wolframite-type ScTaO₄ [P2/c], Ge on the Sc site, 1/4 substitution / SevenNet-0 (machine-learned potential) / substitution energy E_sub 6.6 eV
Te(010) slab [P2₁2₁2₁], 8.5 Å slab / HISS+SOC / IP 5.0 eV; vs experiment: Te (P3121): ionisation energy = 4.9 eV (photoemission threshold)
ordered Hg₀.₇₅Zn₀.₂₅S [P4̄3m], neutral vacant S site, cell size N_atoms = 32 / HSE / calculated largest gap near EF 1.859 eV / calculated energy separation between the highest filled and lowest empty states 1.859 eV
ordered Ru₂Ta₁.₅Nb₀.₅C₃ [P1] / r²SCAN / calculated density 11.15 g/cm^3 / nearest-neighbor distance averaged over all atoms 2.089 Å / lattice parameter along the a axis 5.380 Å / b 6.120 Å / cell length c 6.123 Å / mean interatomic distance between tantalum and its 5 nearest neighbouring atoms 2.219 Å
MnTa2F12, sheet / GGA-PBEsol / IP 7.0 eV
ZrFe₂Sn [Fm3̄m] / B1WC / calculated band gap 1.4 eV
MgAg3Ga3, (10-11) film, about 13 Å thick (on the ordered crystal's own axes), with Li for the outermost Ag / GGA-PBEsol / average DOS within approximately ±0.2 eV of the Fermi level 0.281 states/eV per atom
Zr₃O₂(101̄1) slab [R3̄c], 6.9 Å slab / HSE (remark: doubtful: it includes the strain energy of another functional's geometry) / surface energy σ 1.8 J/m2
BaPt₄In₆(100) slab [I4̄2m], 10.6 Å slab / HISS / E_vac − EF 4.2 eV
Ag13Al2Ga11O26 [P-1], far pair / HSE / shortest Al···Al pair distance d_min 5.165 Å
MgInBi [F4̄3m], neutral vacant In site, 24-atom host supercell, chemical potentials taken from the elemental phases / SCAN (remark: doubtful: it includes the strain energy of another functional's geometry) / ΔEf 0.7 eV
Rb₄Zn₂PbSn [Amm2] / r²SCAN / G_VRH 6.33 GPa / E_VRH 16.47 GPa / Poisson's ratio νH in the Hill approximation 0.300 / polycrystalline longitudinal elastic wave velocity vl 2.312 km/s / aggregate shear-wave velocity VS 1.235 km/s / Debye temperature from elastic constants 120.2 K
SrCu2O3 [Cmmm] / r²SCAN / average DOS within approximately ±0.4 eV of the Fermi level 0.299 states/eV per atom
Ta₂MoCo [P4/mmm] / MACE-MPA-0 (machine-learned potential) (remark: without LO-TO splitting) / highest optical phonon frequency at Γ 191 cm⁻¹
Pt₅Al(100) slab [C2/m], 22.9 Å slab / BEEF-vdW (remark: doubtful: it includes the strain energy of another functional's geometry) / surface energy σ 1.6 J/m2
MgLaAgIn [F4̄3m] / GGA-PBEsol / average DOS within approximately ±0.2 eV of the Fermi level 0.440 states/eV per atom / ⟨vF⟩ 6.368 10⁵ m/s / G_VRH 20.63 GPa / E_VRH 55.55 GPa / elastic constant C11 79.84 GPa / elastic constant C12 50.32 GPa